Calculated properties

| Formula | Symmetry | Theory | Result |
|---|---|---|---|
| BeMoOF4 | P4/n | r2SCAN+U+rVV10 | ρ_calc 4.11 g/cm3 |
| RuSb2O6 | P42/mnm | DFT-r2SCAN | ρ_calc 6.98 g/cm3; energy above the lowest-energy combination of other phases 92 meV per atom; cohesive energy 4.47 eV/atom; density of states at the Fermi energy 0.32 per eV per atom |